Computed values

Task: estimate the r2SCAN-D4//PBE0-D3(BJ) result for the gas-phase reaction GeCpCl3 → GeCpCl2 + Cl.
Answer: BDE_298 370.3 kJ/mol

Q: What does scalar-relativistic ωB97M-V give for an isolated pair of neutral H and Hg atoms (lowest electronic state found, relative to the separate atoms) (remark: not checked against measurements)?
A: The interaction potential at an internuclear distance of 0.3 Å is 538.3 eV, the interaction potential at an internuclear distance of 0.35 Å is 372.6 eV, the interaction potential at an internuclear distance of 0.4 Å is 264.4 eV, the interaction potential at an internuclear distance of 0.45 Å is 190.9 eV, the interaction potential at an internuclear distance of 0.5 Å is 139.8 eV and the interaction potential at an internuclear distance of 0.6 Å is 77.89 eV.

Q: What does r2SCAN ΔSCF give for the Sn–H complex (Sn_C–H_i) in cubic diamond (C) (charge +1, atom: C with 1 H at 1.03 Å, 3 C at 1.55 Å and 1 Sn at 1.95 Å, 1.0 Å from the defect) (remark: such values missed their lab check; it made C-H's shift too negative)?
A: The C 1s XPS chemical shift relative to the defect-free host is 0.57 eV.

Task: estimate the r2SCAN+rVV10 result for Mg-doped zincblende GaN (6.25% cation substitution) with charge-compensating vacancies on 2.08% of the N sites (fully relaxed Ga45Mg3N47 supercell, one special quasi-random structure).
Answer: effective coordination number around Ga 3.9, mean Ga bond length 1.943 Å, effective coordination number around Mg 3.3, mean Mg bond length 1.996 Å, effective coordination number around N 4.0 and mean N bond length 1.946 Å

Task: estimate the HSE06 on r2SCAN geometries result for an O atom (neighbours In at 2.07 Å (which has 5 O), In at 2.09 Å (5 O), In at 2.24 Å (5 O); 3.09 Å from the defect) at an O vacancy holding two H (charge +1; as H2; the missing O was bonded to 2 In, 1 Ga and 1 Zn; nearest metals Zn at 2.3 Å, In at 2.3 Å, In at 2.5 Å, Ga at 2.5 Å and In at 3.3 Å) in non-crystalline In–Ga–Zn oxide with [In]:[Ga]:[Zn] = 1:2:1 (remark: a learned potential made the glass; this form is never the stable one in HSE06).
Answer: integrated s spin density within the atom's PAW sphere 0.002 electrons and p-orbital spin population in the atom's PAW sphere 0.040 electrons

Task: estimate the RPBE result for the coincidence interface of Rh(111) with TiN(001) (16:11 coincidence cell, rotation angle 4.3°, TiN strained by 2.4% and -0.8%) (remark: not checked against measurements; an idealized interface).
Answer: work of cleaving inside the Rh, leaving its interfacial layer attached 3.06 J m-2

Q: What does detailed balance with unit sticking on rev-vdW-DF2 give for Al(CH3CH(CH2)CH3)Cl2 adsorbed on Al/Sc-terminated Al3Sc(111) (remark: this method missed its lab check on binding energies)?
A: The base-10 logarithm of the desorption rate constant in s⁻¹ at 200 °C is -2.0, the base-10 logarithm of the desorption rate constant in s⁻¹ at 300 °C is 1.4 and the base-10 logarithm of the desorption rate constant in s⁻¹ at 400 °C is 3.8.

Q: What does r2SCAN meta-GGA give for layered hexagonal GaN alloyed with B (8.33% of the cation sublattice), flat layers imposed (Ga44B4N48 SQS supercell, one configuration, coherent with wurtzite (0001) at -3% biaxial strain) (remark: not checked against measurements)?
A: The lattice constant a is 3.038 Å and the lattice parameter c is 6.090 Å.

Task: estimate the a collision-limit estimate on PBE0-D3(BJ) result for the gas-phase reaction CI → C + I (remark: not checked against measurements).
Answer: upper-limit estimate of log10(k∞ / s⁻¹) at T = 200 °C -15.8, upper-limit estimate of log10(k∞ / s⁻¹) at T = 300 °C -10.4 and upper-limit estimate of log10(k∞ / s⁻¹) at T = 400 °C -6.6

Task: estimate the HISS result for interstitial Pt in alpha-quartz SiO2 (P3221) (net spin 0 μB at charge 0 and 1 μB at charge -1) (remark: one charge is never the lowest (negative U); one vibration describes it poorly; such values missed their lab check).
Answer: Huang–Rhys factor on the q = 0 potential energy surface, starting from the q = -1 structure 130, accepting-mode phonon energy ħΩ for charge state 0, along the 0/-1 configuration coordinate 14 meV, accepting-mode phonon energy ħΩ for charge state -1, along the 0/-1 configuration coordinate 12 meV and PL band width W(0 K) for hole capture by the -1 state 0.54 eV

Q: What does PBE0-D3(BJ)//ωB97X-D3(BJ) give for gaseous Ni(EtCp)(OH) (name: (ethylcyclopentadienyl)(hydroxo)nickel) (remark: not checked against measurements; the double hybrid and the other functionals disagree)?
A: The vertical electron affinity (VEA) is 0.53 eV, the adiabatic electron affinity is 0.95 eV and the anion vertical detachment energy is 1.51 eV.

Q: What does a collision-limit estimate on ωB97M(2)//PBE0-D3(BJ) give for the gas-phase reaction Te(SiMe3)Cl → TeCl + SiMe3 (remark: not checked against measurements; spin-orbit coupling is treated only roughly)?
A: The upper-limit estimate of log10(k∞ / s⁻¹) at T = 200 °C is -13.3, the upper-limit estimate of log10(k∞ / s⁻¹) at T = 300 °C is -7.8 and the upper-limit estimate of log10(k∞ / s⁻¹) at T = 400 °C is -4.0.

Task: estimate the RPBE on rescaled r2SCAN geometries result for a free-standing 1.23 nm thick (111) film of CoSi2 (Fm-3m) (12 atomic layers, both faces Si-terminated and cut 0.77 Å above the next Co layer, with 8.2 N atoms/nm² adsorbed in an ordered layer on the top face, 300 K, current along [10-1]) (remark: not checked against measurements).
Answer: ballistic conductance normalised to width 10.7 G₀/nm, area-specific ballistic conductance G_bal/A 0.670 ×10¹⁵ S/m², ballistic conductance per unit area normalised by its bulk value 0.855, σ/σ_bulk (same constant τ) 0.552 and ballistic conductance normalised by that of the bare film for the same transport direction 0.802

Task: estimate the rev-vdW-DF2 result for F-adsorbed RuSi(110) (CsCl-type, mixed Ru/Si termination) (A = 0.97 nm²) (remark: not checked against measurements; the surface itself rearranges).
Answer: ΔEf per adsorbate at 12.3 nm^-2 vs. F2(g), mean -3.28 eV

Q: What does r2SCAN+rVV10 give for the reaction N-SiH(NMe2)2* + NH3 → N-SiH(NH2)(NMe2)* + HNMe2 (co-reactant's ligand exchange; following N-H* + SiH(NMe2)3 → N-SiH(NMe2)2* + HNMe2; the grafted Si is bonded to one NH of the surface) on β-Si3N4(0001) substrate with reactive-site densities of 6.0 NH2/nm² and 6.0 NH/nm² (surface supercell of 1.50 nm²)?
A: The d(H–N) at the TS (bond formed) is 1.36 Å, the d(Si–N) at the TS (bond formed) is 1.90 Å, the d(N–H) at the TS (bond cleaved) is 1.23 Å, the d(Si–N) at the TS (bond cleaved) is 2.04 Å and the lower bound on ν_imag at the transition state is 1143 cm-1.

Task: estimate the PBEsol ΔSCF on r2SCAN geometries result for the Hf–vacancy complex (Hf_In–Va_Zn) in ZnGaInO4 (P2/m) (Ga and Zn ordered in rows, charge -1, on the In site with 6 O at 2.17 to 2.23 Å, atom: O with 1 Hf at 1.99 Å and 2 In at 2.10 to 2.11 Å, 2.0 Å from the defect) (remark: such values missed their lab check).
Answer: O 1s binding energy shift with respect to the corresponding site in the pristine bulk -0.85 eV and O 1s core-level binding energy shift relative to the average over O sites in the perfect crystal -1.09 eV

Q: What does r2SCAN meta-GGA give for a Ga atom (neighbours O at 1.83, 1.89, 1.94 and 2.31 Å; H at 1.61 Å; nearest metal Ga at 2.90 Å; 1.61 Å from the defect) at interstitial H (charge -1; as H on metal; nearest metals Ga at 1.6 Å, Zn at 1.7 Å, Ga at 2.5 Å, Ga at 3.0 Å and In at 3.0 Å) in non-crystalline In–Ga–Zn oxide with [In]:[Ga]:[Zn] = 2:3:1 (remark: not checked against measurements; a learned potential made the glass; usually not the lowest form at this charge; includes a lasting rearrangement of the glass; without the cell's charged background, about 0.2 eV higher per unit of positive charge; with the core hole its sign may differ)?
A: The initial-state chemical shift of the Ga 1s binding energy from its mean in the defect-free film is -0.25 eV and the Ga 1s binding energy shift in the initial-state approximation, relative to the same atom without the defect is 0.23 eV.

Q: What does scalar-relativistic r2SCAN give for an isolated neutral Ti–Cr atom pair (unrestricted formalism, lowest electronic state obtained)?
A: The net number of unpaired electrons at 0.5 Å is 2, the net number of unpaired electrons at 0.6 Å is 0.00, the net number of unpaired electrons at 0.7 Å is 2, the net number of unpaired electrons at 0.8 Å is 0.00, the net number of unpaired electrons at 0.9 Å is 0.00 and the net number of unpaired electrons at 1 Å is 0.00.

Q: What does optB88-vdW//rev-vdW-DF2 give for the reaction SiHCl3* → SiHCl2* + Cl* on Si-terminated TaSi2(10-12) (remark: the same calculation in rev-vdW-DF2 missed its lab check; a lower path, on which other bonds change too, may exist)?
A: The activation energy from the adsorbed reactant is 0.54 eV and the transition-state energy relative to the gas-phase reactant is 0.03 eV.

Task: estimate the r2SCAN with HSE06 band edges result for Si on Se's site in zinc-blende ZnSe (F-43m) (remark: may be too deep; a charge may not be stable; such peaks were too low in GaN).
Answer: PL peak position for radiative electron capture by the +1 charge state 1.21 eV

Task: estimate the r2SCAN+rVV10 result for GeH4/Si(100)-(2×1)-H (one H bonded to each dimer atom) (adsorbed without dissociation, 0.85/nm²).
Answer: net Bader charge of the adsorbate 0.00 e and ΔE_vac on adsorption -0.02 eV

Q: What does rev-vdW-DF2 give for Si(OEt)4 adsorbed on bare RuAl(110) (coverage 1.00 per nm², reacted: split into SiC6H15O3 (on Al and Ru) and C2H5O (on Al and Ru), 1 Si-O bond opened) (remark: the same calculation in r2SCAN+rVV10 missed its lab check; other products may be lower)?
A: The reactive adsorption energy relative to the gas-phase molecule (negative = exothermic) is -1.87 eV.

Task: estimate the r2SCAN + T-matrix and Boltzmann transport result for Sc incorporated on the Si sublattice (Sc_Si) in 3C-SiC (F-43m) (defects of charge -1 at 1 × 10²⁰ cm⁻³, no scattering by free electrons or holes) (remark: this method missed its lab check on dopants that give free carriers; the defect's scattering is probably a little low; may not be converged in the phonon mesh).
Answer: thermal conductivity (lattice part, 200 K) 389 W m-1 K-1, thermal conductivity (lattice part, 400 K) 197 W m-1 K-1 and thermal conductivity (lattice part, 600 K) 137 W m-1 K-1

Task: estimate the ωB97M-V/C-PCM//B3LYP-D4 result for the aqueous-phase reaction of H3PO4 with GeF(OH)2(OSiH3) to form P(O)(OH)2(OGeF(OH)2) and SiH3(OH) (un-ionized molecules at 1 M in pure water, without explicit solvation) (remark: checked against only a few measurements).
Answer: Gibbs free energy of reaction at 25 °C 8.3 kJ/mol

Task: estimate the r2SCAN+rVV10 result for bulk fcc Cu (free of mechanical stress) (remark: not checked against measurements).
Answer: lattice constant a 3.569 Å

Task: estimate the HSE06 on r2SCAN+rVV10 geometries result for wurtzite-type AlN with magnesium substituted on 8.33% and zirconium on 8.33% of the cation sites ((0001) epitaxial film, +3% biaxial strain, alloy modeled by one Al40Mg4Zr4N48 SQS) (remark: this method missed its lab check).
Answer: calculated Eg (counting any defect levels) 3.6 eV

Q: What does RPBE at r2SCAN's lattice give for the Si–Sn complex (Si_Hf–Sn_Hf) in baddeleyite-type HfO2 (charge -2, C1 symmetry, local vibrational mode: the 3rd highest of 3) (remark: its lab check passed, but had no case like this; the structure may be metastable in r2SCAN; may lie within the host's longitudinal optical band)?
A: The wave number within the harmonic approximation is 820 cm-1.

Task: estimate the LAK on r2SCAN geometries result for an O atom (bonded to 3 Ga; 2.67 Å from the defect) at interstitial H (charge -1; as H on metal; nearest metals Ga at 1.6 Å, Ga at 2.0 Å, Ga at 2.4 Å, In at 3.1 Å and Ga at 3.2 Å) in amorphous ternary oxide containing indium and gallium in a mole ratio of 1 to 5 (remark: such values missed their lab check; a learned potential made the glass; usually not the lowest form at this charge).
Answer: ¹⁷O C_Q 5.39 MHz

Task: estimate the r2SCAN+rVV10 on r2SCAN geometries result for interstitial Cu in organosilicate glass (SiCOH) with a CH3/Si ratio of 2/3 (charge state +1, EF at midgap, averaged over the lowest-energy site of each cell) (remark: not checked against measurements; the glass is a bond-switching model).
Answer: solution energy referenced to bulk Cu 2.14 eV and solution energy referenced to the isolated Cu atom -1.99 eV

Task: estimate the GGA-PBEsol result for Ba-substituted perovskite SrTiO3 (1 Ba on Sr sites per 8 formula units) (stress-free, space group R3, pseudocubic axes a ≤ b ≤ c, single domain at 0 K and fixed strain) (remark: the same calculation in r2SCAN+rVV10 missed its lab check; a very soft mode makes the permittivity uncertain along one axis; functionals disagree over twofold along one direction; functionals disagree on how polar it is; the cell is polar, so this may be a frozen ferroelectric's response; its symmetry isn't settled; omits the quantum motion that keeps real SrTiO3 non-polar).
Answer: minimum eigenvalue of the total (electronic + ionic) dielectric tensor 125, median eigenvalue of the static permittivity tensor εs 285 and largest principal component of the total (electronic + ionic) static dielectric tensor 285

Task: estimate the transition-state theory on r2SCAN+rVV10 result for the reaction C3H9OSi* + H2O → C3H10OSi + OH* at a full inhibitor layer of (dimethylamino)trimethylsilane (bound by SiMe3(NMe2) + H* → SiC3H9* + C2H7N; 2.7 per nm²) on amorphous MoO3 with 4.1 OH per nm² (a model of molybdenum's native oxide) (1.46 nm² cell, gas at 10 Pa) (remark: this method missed its lab check on layers' densities and losses; one patch of a glass that a learned potential made).
Answer: Arrhenius-form activation energy for release of the gaseous product from the surface at 250 °C 0.69 eV, log10 A (s⁻¹) for desorption of the gaseous product at 250 °C 18.8 and log10 k_des (k_des in s⁻¹) for the gaseous product at 250 °C 12.1

Q: What does unimolecular rate theory on r2SCAN-D4//PBE0-D3(BJ) give for gaseous cyclo[C(CH2CH3)CH2CH2CH2CH] (10 Pa mixed with 100 Pa of N2) (remark: the same calculation in ωB97M-V missed its lab check on main-group rates; faster routes may be missing)?
A: The decadic logarithm of the maximum total rate coefficient for single-step unimolecular decomposition in s⁻¹ at 100 °C is -18.4, the decadic logarithm of the maximum total rate coefficient for single-step unimolecular decomposition in s⁻¹ at 200 °C is -11.1, the decadic logarithm of the maximum total rate coefficient for single-step unimolecular decomposition in s⁻¹ at 300 °C is -5.9, the decadic logarithm of the maximum total rate coefficient for single-step unimolecular decomposition in s⁻¹ at 400 °C is -2.2 and the lower-limit temperature for total one-step unimolecular decomposition at 0.01 s⁻¹ is 405 °C.